Computed values

DFT-r2SCAN gives Li2O [Fm-3m] (remark: or more) a CB to CB+1 separation ΔE at the CBM k-point of 5.00 eV and a minimum energy separation to the next conduction band for states near the CBM of 5.00 eV.
DFT-r2SCAN gives B1 AgCl (remark: or more) a CB to CB+1 separation ΔE at the CBM k-point of 5.00 eV and a minimum energy separation to the next conduction band for states near the CBM of 5.00 eV.
DFT-r2SCAN predicts that RbTeO3 [Fm-3m] (remark: or more) has a CB to CB+1 separation ΔE at the CBM k-point of 5.00 eV.